Computed values

| compound | space group | system | theory | strain energy Es [meV per atom] | mean in-plane stress σ∥ (positive = tensile) [GPa] |
|---|---|---|---|---|---|
| GaAlN2 | R3m | +1% biaxial strain in the (0001) plane | r²SCAN | 3.165 | 4.774 |
| strontium calcium bismuth oxide (SrCaBi₂O₆) | #146 | (101̄0) biaxial strain, ε = -2.25% | rev-vdW-DF2 | 6.638 | -3.028 |